First-principles data

Calculations on the point defect Gd_Y in rhombohedral YOF (R3̄m) with HSE06 (remark: this charge state isn't settled) yield a gadolinium displacement from the lattice site in the +2 charge state of 0.08 Å.